{"compound": "K2VO(P2O7)", "space_group": "P4bm", "method": "r2SCAN+U", "mean Bader basin volume (K) [Å³]": 19.4, "mean Bader basin volume (V) [Å³]": 8.2, "mean Bader basin volume (P) [Å³]": 3.0, "mean Bader basin volume (O) [Å³]": 16.6}
{"compound": "SrAuGa2Al", "space_group": "Imm2, No. 44", "method": "DFT (r2SCAN)", "elastic constant (C44) [GPa]": 44.3, "elastic constant (C55) [GPa]": 42.6, "elastic constant (C66) [GPa]": 36.4}
{"compound": "NaBNH5", "space_group": "Pbca, No. 61", "method": "r2SCAN+rVV10", "electrons per atom (filled shells, B 2p)": 2.4, "band centre from the valence band top (filled shells, B 2p) [eV]": -2.91, "electrons per atom (filled shells, N 2p)": 4.3, "band centre from the valence band top (filled shells, N 2p) [eV]": -3.58, "electrons per atom (filled shells, H 1s)": 0.8, "band centre from the valence band top (filled shells, H 1s) [eV]": -3.99}
{"compound": "ZrTiI6", "space_group": "C2/m, No. 12", "method": "r2SCAN+U+rVV10", "electron mass (along c) [m_e]": 0.46, "electron mass (along b) [m_e]": 9.3, "electron mass (along a) [m_e]": 12}
{"compound": "FeSi", "space_group": "C2/m", "method": "DFT (r2SCAN)", "plasma frequency [eV]": 2.13, "rms Fermi velocity [×10⁵ m/s]": 2.42, "resistivity times mean free path [×10⁻¹⁶ Ω m²]": 29.1, "lowest plasma frequency [eV]": 1.15, "highest plasma frequency [eV]": 2.99, "resistivity times mean free path along best axis [×10⁻¹⁶ Ω m²]": 16.6}
{"compound": "ScIr5", "space_group": "Cmmm, No. 65", "method": "DFT (r2SCAN)", "energy of formation [eV per atom]": -0.4}
{"compound": "Ba8PdAu2", "space_group": "C2/m", "method": "DFT (r2SCAN)", "elastic constant (C44) [GPa]": 4.7, "elastic constant (C55) [GPa]": 7.6, "elastic constant (C66) [GPa]": 8.3, "elastic constant (C15) [GPa]": -2.6, "elastic constant (C25) [GPa]": -0.7, "elastic constant (C35) [GPa]": 0.4}
{"compound": "HfRhZn", "space_group": "Cmcm, No. 63", "method": "DFT (r2SCAN)", "volume [Å³ per atom]": 16}
{"compound": "La5As2O10Br", "space_group": "C2/m", "method": "DFT (r2SCAN)", "mean Bader charge (La) [e]": 2.16, "mean Bader charge (As) [e]": 1.70, "mean Bader charge (O) [e]": -1.34, "mean Bader charge (Br) [e]": -0.77}
{"compound": "C10H14N2O5", "space_group": "P1, No. 1", "method": "r2SCAN+rVV10", "mean electron mass [electron masses]": 17.00}
{"compound": "Y2Pd3Si5", "space_group": "Ibam, No. 72", "method": "DFT (r2SCAN)", "volume [Å³ per atom]": 17}
{"compound": "TiNbZnSn", "space_group": "Pmmm, No. 47", "method": "DFT (r2SCAN)", "states at the Fermi level per eV per atom of its element (Ti 3d)": 0.92, "states at the Fermi level per eV per atom of its element (Nb 4d)": 0.67, "states at the Fermi level per eV per atom of its element (Zn 3d)": 0.016, "states at the Fermi level per eV per atom of its element (Sn 5s)": 0.015, "states at the Fermi level per eV per atom of its element (Sn 5p)": 0.13}
{"compound": "Mg2HfSnO6", "space_group": "R3, No. 146", "method": "DFT (r2SCAN)", "nearest neighbours (Hf–O) [Å]": 2.03, "nearest neighbours (Sn–O) [Å]": 2.03, "nearest neighbours (Mg–O) [Å]": 2.04}
{"compound": "FeCuSb", "space_group": "C2/m, No. 12", "method": "DFT (r2SCAN)", "energy of formation [eV per atom]": 0.1}
{"compound": "CaFeSi4O10", "space_group": "P4/ncc, No. 130", "method": "r2SCAN+U", "mean Bader basin volume (Ca) [Å³]": 12.1, "mean Bader basin volume (Fe) [Å³]": 14.7, "mean Bader basin volume (Si) [Å³]": 2.7, "mean Bader basin volume (O) [Å³]": 16.9}
{"compound": "BaSr5O6", "space_group": "C2/m, No. 12", "method": "DFT (r2SCAN)", "gap slope with pressure [meV/GPa]": -16.2, "theoretical gap slope with log volume [eV]": 1.45, "theoretical least direct gap slope with log volume [eV]": 1.48, "hydrostatic bulk modulus [GPa]": 89.5}